[transition-state theory on HSE06-D3(BJ)//r²SCAN+rVV10] hydroxylated α-quartz SiO2(0001) (9.7 geminal silanols/nm²), etch step (*O)SiF3 + NH3(g) → *OH + SiF3(NH2)(g) (NH3 breaking the last Si-O back bond; once the site has reacted with 1 HF), 1.44 nm² supercell (remark: r2SCAN+rVV10 missed its lab check on barriers; a higher saddle may lie on the way; the products lie above the transition state): log10 of the reaction rate per free site in s⁻¹ from the gas phase at 1 Torr and 250 °C = -4.2, log10 of the reaction rate per free site in s⁻¹ from the gas phase at 1 Torr and 600 °C = -1.6, log10(k/s⁻¹) for barrier crossing from the adsorbed state at 25 °C = -10.3, log10(k/s⁻¹) for barrier crossing from the adsorbed state at 250 °C = -0.7, log10(k/s⁻¹) for barrier crossing from the adsorbed state at 600 °C = 4.4
[transition-state theory on HSE06-D3(BJ)//r²SCAN+rVV10] H-Si(100) surface (2×1, 1 H on each dimer atom), etch step (*Si)2(*SiH)SiF + HF(g) → (*Si)2SiF2 + *SiH2 (HF breaking the Si-Si dimer bond; biaxially strained by +2%), 1.23 nm² supercell (remark: r2SCAN+rVV10 missed its lab check on barriers): log10 of the reaction rate per free site in s⁻¹ from the gas phase at 1 Torr and 25 °C = -16.5, log10 of the reaction rate per free site in s⁻¹ from the gas phase at 1 Torr and 250 °C = -8.0, log10 of the reaction rate per free site in s⁻¹ from the gas phase at 1 Torr and 600 °C = -3.4, log10(k/s⁻¹) for barrier crossing from the adsorbed state at 25 °C = -12.0, log10(k/s⁻¹) for barrier crossing from the adsorbed state at 250 °C = -1.5, log10(k/s⁻¹) for barrier crossing from the adsorbed state at 600 °C = 4.1
[transition-state theory on RPBE//r²SCAN+rVV10] H/Si(110) surface, H-covered everywhere but the reaction site, reaction Si2H6(g) → SiH3* + SiH3* (dissociative adsorption) at two bonded surface atoms (bare Ge and bare Ge), surface cell area 1.25 nm² (remark: r2SCAN+rVV10 missed its lab check on barriers): log10 of the reaction rate per free site in s⁻¹ from the gas at 1 Torr and 400 °C = -7.7, log10 of the reaction rate per free site in s⁻¹ from the gas at 1 Torr and 600 °C = -5.6, log10 of the reaction rate per free site in s⁻¹ from the gas at 1 Torr and 800 °C = -4.2, log10 of the reaction rate per free site in s⁻¹ from the gas at 1 Torr and 1000 °C = -3.2